Calculated properties

LaF3(0001), top La atom (originally bonded to 9 F) carrying 1 PMe3, 1.33 nm² cell by r²SCAN+rVV10 → Bader charge of the La atom 2.34 e, total Bader charge of the ligands 0.11 e, outward displacement of the La atom 0.06 Å, length of the La atom's shortest bond to the surface 2.41 Å, number of the La atom's remaining bonds to the surface 9
La occupying one Ti lattice site in an orthorhombic-phase Hf0.5Zr0.5O2 stack with TiN(111) top and bottom electrodes and excess O at an areal density of 5.6 nm⁻², outermost electrode layer at interface 1, site coordinated by 3 N + 3 O, 6.3×10¹³ cm⁻² by HSE06 hybrid DFT (remark: one site in one model; run without spin) → Bader charge of the La atom 1.44 e